DFT results

## ReCl2Br2 (space group Immm), S substituting for Cl, 1 in 12
DFT (LDA) results
M_tot per cell: 1.002 Bohr magnetons
maximum site-projected spin moment: 0.810 Bohr magnetons

## cadmium mercury zinc sulfide (Cd3HgZn2S6) (space group No. 156), substitutional P on the S site (P_S) (site 5 of 6), 1 in 18
DFT-PBEsol results
remark: doubtful
M_tot per cell: 0.338 Bohr magnetons
maximum site-projected spin moment: 0.054 Bohr magnetons

## ScRhZn4 intermetallic (space group No. 216), substitutional Ti on the Sc site (Ti_Sc), 1 in 4
PBEsol+SOC results
M_tot per cell: 0.999 Bohr magnetons
maximum site-projected spin moment: 0.790 Bohr magnetons
largest orbital moment magnitude on any atom: 0.011 Bohr magnetons

## trirutile nickel tantalate, substitutional vanadium on the Ni site, 1 in 4
DFT-r2SCAN results
M_tot per cell: 8.946 Bohr magnetons
maximum site-projected spin moment: 2.180 Bohr magnetons

## MnI4 (space group P-1), neutral Mn interstitial, 30-atom cell
HISS results
M_tot per cell: 25 Bohr magnetons
maximum site-projected spin moment: 4.585 Bohr magnetons

## kagome-staircase nickel orthovanadate, substitutional Sb on the Ni site (Sb_Ni) (site 1 of 2), 1 in 6
DFT-PBEsol results
M_tot per cell: 7.001 Bohr magnetons
maximum site-projected spin moment: 1.308 Bohr magnetons

## CuPbAsS3 (space group No. 31), substitutional Cl on the S site (Cl_S) (site 3 of 4), 1 in 12
BLYP results
M_tot per cell: 0.999 Bohr magnetons
maximum site-projected spin moment: 0.291 Bohr magnetons

## cobalt tin fluoride (CoSnF6) (space group No. 148), substitutional Fe on the Co site (Fe_Co), 1 in 4
DFT-r2SCAN results
M_tot per cell: 13 Bohr magnetons
maximum site-projected spin moment: 3.640 Bohr magnetons

## gallium aluminum phosphide (Ga2Al3P5) (space group No. 8), substitutional O on the P site (O_P) (site 5 of 5), 1 in 15
DFT-r2SCAN results
M_tot per cell: 1 Bohr magnetons
maximum site-projected spin moment: 0.216 Bohr magnetons

## barium lanthanum ruthenium oxide (Ba2LaRuO6) (space group No. 148), substitutional Pb on the Ru site (Pb_Ru), 1 in 4
DFT-r2SCAN results
remark: not the ground state
M_tot per cell: 8 Bohr magnetons
maximum site-projected spin moment: 1.628 Bohr magnetons

## ilmenite-type ZnSiO3 (space group R-3), As substituting for Si, 1 in 8
optPBE-vdW results
M_tot per cell: 0.925 Bohr magnetons
maximum site-projected spin moment: 0.212 Bohr magnetons

## scheelite-type barium tungstate, substitutional Gd on the Ba site (Gd_Ba), 1 in 4
LDA+U results
remark: doubtful
M_tot per cell: 6.707 Bohr magnetons
maximum site-projected spin moment: 6.865 Bohr magnetons

## Cd5Zn3S7Se (space group No. 156), substitutional P on the S site (P_S) (site 5 of 7), 1 in 21
DFT (LDA) results
remark: doubtful
M_tot per cell: 0.000 Bohr magnetons
maximum site-projected spin moment: 0.000 Bohr magnetons

## yttrium scandium nitride (YSc2N3) (space group No. 59), substitutional C on the N site (C_N) (next to 4 Sc and 2 Y), 2.78% C
r²SCAN+rVV10 results
remark: doubtful: the moment doesn't fit the electron count, so bands are partly filled on this k-mesh
M_tot per cell: 0.644 Bohr magnetons
maximum site-projected spin moment: 0.238 Bohr magnetons

## chalcopyrite copper indium diselenide (space group No. 122), substitutional Fe on the Cu site (Fe_Cu), 25% Fe
TASK results
M_tot per cell: 3.042 Bohr magnetons
maximum site-projected spin moment: 3.051 Bohr magnetons

## rock-salt tin selenide, substitutional Nb on the Sn site (Nb_Sn), 12.5% Nb
LAK results
M_tot per cell: 2.969 Bohr magnetons
maximum site-projected spin moment: 2.091 Bohr magnetons

## thallium indium iodide (TlIn4I5) (space group No. 166), neutral In-on-I antisite (In_I) (site 1 of 3), 30-atom cell
DFT-PBEsol results
M_tot per cell: 2 Bohr magnetons
maximum site-projected spin moment: 0.308 Bohr magnetons

## SnGe3Si2N8 (space group No. 12), neutral Ge-site vacancy (V_Ge) (6-fold site), 28-atom cell
AM05 results
remark: doubtful: the moment doesn't fit the electron count, so bands are partly filled on this k-mesh
M_tot per cell: 2.401 Bohr magnetons
maximum site-projected spin moment: 0.422 Bohr magnetons

## Cu2ZnSiS4 (space group Pc), Sb substituting for Si, 1 in 4
r²SCAN+D3(BJ) results
M_tot per cell: 1 Bohr magnetons
maximum site-projected spin moment: 0.139 Bohr magnetons

## Ga6P3As2Sb (space group Pmm2), neutral Ga vacancy (site 3 of 6), 24-atom cell
SCAN+rVV10 results
remark: doubtful: the moment doesn't fit the electron count, so bands are partly filled on this k-mesh
M_tot per cell: 1.565 Bohr magnetons
maximum site-projected spin moment: 0.187 Bohr magnetons

## spinel Mg2VO4, substitutional Li on the vanadium site (Li_V), 12.5% Li
DFT-HSE06 results
M_tot per cell: 4 Bohr magnetons
maximum site-projected spin moment: 0.952 Bohr magnetons

## hexagonal potassium bismuthide (space group No. 194), substitutional Se on the Bi site (Se_Bi), 1 in 6
DFT-PBEsol results
remark: doubtful
M_tot per cell: 0.255 Bohr magnetons
maximum site-projected spin moment: 0.008 Bohr magnetons

## CuFeCl3Br (space group No. 1), neutral Fe-on-Cu antisite (Fe_Cu), 24-atom cell
DFT-PBEsol results
remark: doubtful: the moment doesn't fit the electron count, so bands are partly filled on this k-mesh
M_tot per cell: 3.882 Bohr magnetons
maximum site-projected spin moment: 3.486 Bohr magnetons

## copper zinc oxide (Cu2ZnO4) (space group No. 141), substitutional Ga on the Zn site (Ga_Zn), 1 in 4
r²SCAN+D3(BJ) results
remark: not the ground state
M_tot per cell: 15 Bohr magnetons
maximum site-projected spin moment: 1.007 Bohr magnetons

## indium gallium nitride (InGa4N5) (space group No. 44), substitutional C on the N site (C_N) (next to 2 Ga and 2 In), 1 in 15
AK13 results
M_tot per cell: 0.998 Bohr magnetons
maximum site-projected spin moment: 0.358 Bohr magnetons

## GaAl4BN6 (space group No. 143), neutral Ga-site vacancy (V_Ga), 72-atom cell
revTPSS results
M_tot per cell: 3 Bohr magnetons
maximum site-projected spin moment: 0.486 Bohr magnetons

## gallium aluminum phosphide (GaAl2P3) (space group No. 156), neutral Ga-site vacancy (V_Ga) (site 2 of 2), 48-atom cell
DFT-r2SCAN results
remark: doubtful: the moment doesn't fit the electron count, so bands are partly filled on this k-mesh
M_tot per cell: 1.222 Bohr magnetons
maximum site-projected spin moment: 0.371 Bohr magnetons

## HfTi3Zn4 intermetallic (space group No. 123), neutral Hf-site vacancy (V_Hf), 32-atom cell
TPSS results
remark: doubtful: the moment doesn't fit the electron count, so bands are partly filled on this k-mesh
M_tot per cell: 0.623 Bohr magnetons
maximum site-projected spin moment: 0.075 Bohr magnetons

## rhombohedral cadmium metastannate, substitutional Cr on the Sn site (Cr_Sn), 1 in 8
SCAN results
M_tot per cell: 2 Bohr magnetons
maximum site-projected spin moment: 2.134 Bohr magnetons

## wurtzite ZnO (space group P63mc), Rh substituting for Zn, 1 in 18
optPBE-vdW results
M_tot per cell: 3.074 Bohr magnetons
maximum site-projected spin moment: 2.104 Bohr magnetons

## RbGeFBr2 (space group No. 11), substitutional In on the Ge site (In_Ge), 1 in 6
r²SCAN+D3(BJ)-ATM results
M_tot per cell: 1 Bohr magnetons
maximum site-projected spin moment: 0.135 Bohr magnetons

## Mg4Sc5Ni intermetallic (space group No. 123), substitutional Cd on the Mg site (Cd_Mg) (site 1 of 2), 25% Cd
DFT-r2SCAN results
remark: doubtful: a missing or small moment may come from starting with too little spin, or none
M_tot per cell: 0.002 Bohr magnetons
maximum site-projected spin moment: 0.000 Bohr magnetons